DFT results

r2SCAN gives Y2Pt6Si [R-3m] an E_form of -1.19 eV/atom.

r²SCAN+rVV10 gives the (110) surface plane of WCr₈ [No. 139] (t_film = 6.1 Å) (remark: doubtful: it includes the strain energy of another functional's geometry) a surface energy of 3.96 J/m².

r²SCAN+rVV10 predicts that a selenium substitutional on phosphorus (Se_P) in Ti₄N₂PSb [No. 187] (1-in-4 replacement) has an electronic density of states near the Fermi level (within about 0.4 eV) of 0.493 states/eV per atom.

r2SCAN gives Bi₂GeO₅ [No. 36] a median energy of optical transitions of 7.261 eV.

HSE06 predicts that a neutral lanthanum vacancy (V_La) (site 1 of 2) in LaPtAs [No. 194] (simulation box of 36 atoms) has an electronic density of states near the Fermi level (within about 0.4 eV) of 0.235 states/eV per atom.

HSE06 predicts that Bi substituting for Se (4-fold site) in CaY2Se4 [P2/m] (1 in 16) has a unit-cell edge length a of 7.099 Å, a lattice constant b of 4.113 Å, a c lattice constant of 7.296 Å, an average distance from the dopant site to its 4 nearest neighbors of 3.192 Å and a relative change in volume per atom of 1.312 %.

HSE06 predicts that the (001) surface plane of FePt₂ [No. 139] (t_film = 11.3 Å) (remark: doubtful) has an electron work function of 5.15 eV.

PBEsol predicts that a calcium substitutional on magnesium (Ca_Mg) in Mg₂In₉Sn [No. 123] (1-in-4 replacement) has an electronic density of states near the Fermi level (within about 0.4 eV) of 0.449 states/eV per atom.

PBEsol predicts that CoNi₃Cu₂ [No. 164] has a minimum optical phonon frequency ω_min at the Γ point (imaginary modes negative) of 114.8 1/cm.

PBEsol predicts that the (110) surface of Y2ZnAl [Fm-3m] (12.6 Å film) has a surface energy of 1.27 J/m².

HISS+SOC gives the (100) surface plane of MgLa₂N₂ [No. 139] (t_film = 9.3 Å) an electronic density of states near the Fermi level (within about 0.2 eV) of 0.321 states/eV per atom.

LDA predicts that a nitrogen substitutional on oxygen (N_O) in La₃BiO [No. 166] (1-in-9 replacement) has an electronic density of states near the Fermi level (within about 0.4 eV) of 0.975 states/eV per atom.

HSE06 predicts that the (101̄0) surface plane of Nb₂Ru [No. 164] (t_film = 15.6 Å) has a theoretical E_gap of 0.00 eV.

PBEsol predicts that ZnCN₂ [No. 122] (remark: doubtful) has a direction-averaged hole mass mh (harmonic mean) of 1.988 m_0.

r2SCAN gives a gold substitutional on platinum (Au_Pt) (site 2 of 2) in RhPt₄Pd₇ [No. 164] (x_Au = 8.33%) an electronic density of states near the Fermi level (within about 0.4 eV) of 1.593 states/eV per atom.

PBEsol predicts that the (110) surface plane of CrNiN₂ [No. 122] (t_film = 9.1 Å) has an average distance from each atom to its closest neighbor of 1.788 Å, a slab thickness d between the centres of the outermost atoms of 7.839 Å and a minimum atomic pair distance r_min of 1.659 Å.